First-principles data

At the EAM (force field) level, FeNiPt2 (P-1) shows a lowest zone-center optical phonon frequency (negative if imaginary) of 60.52 cm^-1.

According to AM05, Sc$_2$CuC$_2$ (No. 12) has a DOS within ~0.2 eV of E$_F$ of 0.464 states/eV per atom.